First-principles data

nickel monoaluminide [Pm-3m, No. 221], carbon atoms inserted at random interstitial positions, 11.8 per 100 lattice sites, begun on the site that a DFT search chose, atoms at rest, averaged over directions by PBEsol + Kubo-Greenwood (remark: not checked against measurements; the interstitials may not be on their most stable site; another site could change it twofold or more; many interstitials left their starting site; the lattice partly rebuilt itself on relaxing; a cell changed shape, which a film might not allow; not fully relaxed) => residual resistivity ρ0 135 uOhm cm, ratio of residual resistivity ρ0 to defect content 11 μΩ cm per % of sites
tungsten carbide [P-6m2, No. 187], randomly distributed H_C substitutional defects, 2.9 per 100 lattice sites, or 6% of the C sites, atoms at rest, averaged over directions by PBEsol + Kubo-Greenwood (remark: not checked against measurements; the extrapolation to zero broadening is over 20% unsure) => residual resistivity ρ0 71.1 uOhm cm, ratio of residual resistivity ρ0 to defect content 24 μΩ cm per % of sites
Mo3Si [Pm-3n], randomly placed Mo vacancies, 6.2 per 100 lattice sites, or 8% of the Mo sites, atoms at rest, averaged over directions by PBEsol + Kubo-Greenwood (remark: not checked against measurements) => residual resistivity ρ0 104 uOhm cm, ratio of residual resistivity ρ0 to defect content 17 μΩ cm per % of sites
tungsten disilicide [I4/mmm, No. 139], nitrogen atoms inserted at random interstitial positions, 3.2 per 100 lattice sites, atoms at rest, averaged over directions by LDA + Kubo-Greenwood on PBEsol geometries (remark: not checked against measurements; over 15% unsure, as the sampled cells differ; the extrapolation to zero broadening is over 20% unsure; the cells have too few levels near the Fermi level for a sure extrapolation; the host has few or slow carriers, so it may be off severalfold) => residual resistivity ρ0 227 uOhm cm, ratio of residual resistivity ρ0 to defect content 72 μΩ cm per % of sites
IrAl [Pm-3m, No. 221], disorder due to antisite defects, long-range order parameter 0.00, where 1 is ordered and 0 random, atoms at rest, averaged over directions by r²SCAN + Kubo-Greenwood on PBEsol geometries (remark: not checked against measurements; the lattice partly rebuilt itself on relaxing; a cell changed shape, which a film might not allow) => residual resistivity ρ0 237 uOhm cm
rhodium [Fm-3m, No. 225], randomly distributed Al_Rh substitutional defects, 5.8 per 100 lattice sites, atoms at rest, averaged over directions by PBEsol + Kubo-Greenwood (remark: not checked against measurements) => residual resistivity ρ0 19.9 uOhm cm, ratio of residual resistivity ρ0 to defect content 3.4 μΩ cm per % of sites
Ni2Si [Pnma], randomly placed Ni vacancies, 6.2 per 100 lattice sites, or 9% of the Ni sites, atoms at rest, averaged over directions by PBEsol + Kubo-Greenwood (remark: not checked against measurements) => residual resistivity ρ0 57.0 uOhm cm, ratio of residual resistivity ρ0 to defect content 9.1 μΩ cm per % of sites
molybdenum [Im-3m, No. 229], randomly distributed Si_Mo substitutional defects, 6.0 per 100 lattice sites, atoms at rest, averaged over directions by LDA + Kubo-Greenwood on PBEsol geometries (remark: not checked against measurements) => residual resistivity ρ0 41.0 uOhm cm, ratio of residual resistivity ρ0 to defect content 6.8 μΩ cm per % of sites